{"formula": "Mo(NH3)(OH)* → MoO(NH3)* + H* on the Mo/N-terminated β-Mo2N(001) surface", "xc": "rev-vdW-DF2", "remark": "this method puts whole depositions too far uphill", "reaction energy (each species adsorbed separately) [eV]": -0.70}